Calculated properties

* Al1 B1 N2 in R3m, rhombohedral, +3% biaxial strain in the (0001) plane: HSE03 theoretical band gap 4.03 eV